First-principles data

Q: What does HSE06+D3(BJ) give for an O vacancy near the interface of amorphous HfO2 on one-layer WS2 (2.1 Å into the amorphous HfO2 from interface 1, total charge +1, reaction: H in the O vacancy → the vacancy + H on a nearby anion) (remark: one path at one site in one model; the products have a lower arrangement; not checked against measurements)?
A: The reverse activation energy is 0.30 eV and the reaction energy is 2.27 eV.

Task: estimate the r2SCAN+rVV10 result for the reaction Y-O + HF → Y-F + H-O of one molecule with one Y-O bond in a-Y2Si2O7 (one representative bond of length 2.22 Å between the attacked Y (bound to 7 O) and the departing O (bound to 1 Si and 2 Y, at 100° and 131° to the bond)) (remark: this method missed its lab check on reaction energies; a learned potential made the glass; other bonds change too; the search is unsure in glasses with a metal; the molecule falls apart with no barrier; the attacked bond doesn't fully break).
Answer: free energy change of the reaction at 25 °C with every gaseous species at 1 bar -0.08 eV, free energy change of the reaction at 400 °C with every gaseous species at 1 bar 0.52 eV and free energy change of the reaction at 900 °C with every gaseous species at 1 bar 1.30 eV